DFT-r2SCAN gives In6P5N (P31m) a hole effective mass m$_h$* harmonically averaged over directions of 0.152 m_0.
DFT (LDA) gives GeC$_3$O$_8$ (#5) (ε_[100] = +2%, uniaxial) a hole effective mass m$_h$* harmonically averaged over directions of 1.931 m_0.
PBE+D3(BJ) gives In$_3$GaSe$_3$S (#156) (biaxially strained by +1% in the (0001) plane) (remark: doubtful: the gap is so narrow that the bands may be inverted) a hole effective mass m$_h$* harmonically averaged over directions of 0.105 m_0.
DFT-PBE predicts that BaSrZr$_2$O$_6$ (#38) (remark: doubtful) has a hole effective mass m$_h$* harmonically averaged over directions of 1.317 m_0.
DFT-PBEsol predicts that HfZr$_2$TiO$_8$ (#21) ((001) biaxial strain, ε$_∥$ = +3%, ε$_⊥$ = 0) (remark: doubtful) has a hole effective mass m$_h$* harmonically averaged over directions of 3.585 m_0.
DFT-PBEsol predicts that GaAlO3 (R32) (+3% shear strain between [11-20] and [1-100]) (remark: doubtful) has a hole effective mass m$_h$* harmonically averaged over directions of 1.686 m_0.
GFN1-xTB (tight binding) gives W$_4$S$_5$Se$_3$ (#8) (+1% strain along [001], no Poisson relaxation) (remark: doubtful) a hole effective mass m$_h$* harmonically averaged over directions of 1.261 m_0.
PW91 predicts that cobalt antimony sulfide (#198) (biaxially strained by -2.4% in the (001) plane) (remark: doubtful) has a hole effective mass m$_h$* harmonically averaged over directions of 0.515 m_0.
DFT-PBEsol predicts that KRbY$_2$Cd$_2$As$_4$ (#8) (biaxially strained by -1.5% in the (001) plane) has a hole effective mass m$_h$* harmonically averaged over directions of 0.397 m_0, an E$_{strain}$ of 3.381 meV/atom and a mean biaxial stress (tension positive) of -1.323 GPa.
DFT-PBEsol gives Y$_4$O$_4$SeTe (#12) a hole effective mass m$_h$* harmonically averaged over directions of 0.404 m_0.
DFT-PBE gives Y$_3$Sc$_2$InN$_6$ (#10) (ε_[100] = +1.5%, uniaxial) (remark: doubtful) a hole effective mass m$_h$* harmonically averaged over directions of 0.474 m_0.
rVV10 predicts that BiTeF (#186) has a hole effective mass m$_h$* harmonically averaged over directions of 0.411 m_0.
DFT-PBEsol predicts that lead bromide (#136) (biaxially strained by +1% in the (001) plane) has a hole effective mass m$_h$* harmonically averaged over directions of 0.816 m_0, an E$_{strain}$ of 0.655 meV/atom and a mean biaxial stress (tension positive) of 0.300 GPa.
DFT (LDA) gives ScGe2SbSe5 (P3m1) a hole effective mass m$_h$* harmonically averaged over directions of 0.937 m_0.
PBE+D4 gives Sr2AlSbO6 (Fm-3m) (+2.25% uniaxial strain along [110]) a hole effective mass m$_h$* harmonically averaged over directions of 0.989 m_0, an E$_{strain}$ of 4.897 meV/atom and a uniaxial normal stress (compression negative) of 5.653 GPa.
PW91 gives CaF2 (Fm-3m) a hole effective mass m$_h$* harmonically averaged over directions of 2.038 m_0.
rSCAN gives GeSi2N4 (P21/m) (at 15 GPa) a hole effective mass m$_h$* harmonically averaged over directions of 1.108 m_0.
vdW-DF-cx gives Mo$_2$SSe$_2$Te (#11) (biaxially strained by +2.4% in the (001) plane) a hole effective mass m$_h$* harmonically averaged over directions of 0.911 m_0.
DFT-PBE gives Sc$_4$Ga$_3$BN$_8$ (#6) (at 1.5 GPa) a hole effective mass m$_h$* harmonically averaged over directions of 1.298 m_0.
DFT-PBEsol gives MgZn$_3$O$_4$ (#8) (ε_[001] = -0.5%, uniaxial) a hole effective mass m$_h$* harmonically averaged over directions of 0.621 m_0, an E$_{strain}$ of 0.121 meV/atom and a uniaxial normal stress (compression negative) of -0.567 GPa.
DFT-PBEsol predicts that HfZr$_4$O$_{10}$ (#87) (biaxially strained by -1.5% in the (001) plane) has a hole effective mass m$_h$* harmonically averaged over directions of 0.697 m_0, an E$_{strain}$ of 10.18 meV/atom and a mean biaxial stress (tension positive) of -9.859 GPa.
DFT-PBEsol predicts that MgNiO$_2$ (#166) (biaxially strained by -1.2% in the (0001) plane) (remark: doubtful) has a hole effective mass m$_h$* harmonically averaged over directions of 5.001 m_0.
mBJ gives Pb$_2$TiSnO$_6$ (#123) (at 9 GPa) (remark: doubtful) a hole effective mass m$_h$* harmonically averaged over directions of 0.581 m_0.
PW91 predicts that SiMoN$_2$F$_4$ (#38) (remark: doubtful) has a hole effective mass m$_h$* harmonically averaged over directions of 1.626 m_0.
revPBE predicts that SrCaTi$_2$O$_6$ (#123) (in the SrCaZr$_2$O$_6$ lattice) (remark: doubtful) has a hole effective mass m$_h$* harmonically averaged over directions of 1.375 m_0.
DFT-PBEsol gives Y$_2$AlVO$_7$ (#8) (remark: doubtful) a hole effective mass m$_h$* harmonically averaged over directions of 5.309 m_0.
vdW-DF2 gives HZO (#115) (ε_[110] = +1%, uniaxial) (remark: doubtful) a hole effective mass m$_h$* harmonically averaged over directions of 1.562 m_0.
revPBE gives K4Na4SiGe3As8 (C2) (-3.6% biaxial strain in the (001) plane) (remark: doubtful) a hole effective mass m$_h$* harmonically averaged over directions of 1.199 m_0.
DFT-PBEsol predicts that AlGa$_3$P$_4$ (#160) has a hole effective mass m$_h$* harmonically averaged over directions of 0.234 m_0.
DFT-r2SCAN predicts that NaBiTe$_2$ (#141) (remark: doubtful) has a hole effective mass m$_h$* harmonically averaged over directions of 0.723 m_0.
DFT-PBE gives Sc5InN6 (Cmmm) (+1.5% biaxial strain in the (100) plane) a hole effective mass m$_h$* harmonically averaged over directions of 0.347 m_0, an E$_{strain}$ of 5.836 meV/atom and a mean biaxial stress (tension positive) of 5.273 GPa.
As measured, SiC (4H, P63mc) has a hole mass of 1 m_e (density-of-states). SCAN predicts that 24R-silicon carbide has a hole effective mass m$_h$* harmonically averaged over directions of 0.590 m_0.